Q: What does DD-r2SCAN give for the S–H complex (S_{O}–H_{i}) in monoclinic hafnia (on the O site with 3 Hf neighbours at a mean 2.08 Å, net spin 1 μB at charge +2 and 0 μB at charge +1) (remark: it has rearranged away from the named sites; one charge is never the lowest (negative U); such values missed their lab check)?
A: The vertical transition energy for radiative electron capture, initial charge state +2 is 3.29 eV and the vertical defect-to-conduction-band transition energy, initial charge +1 is 5.94 eV.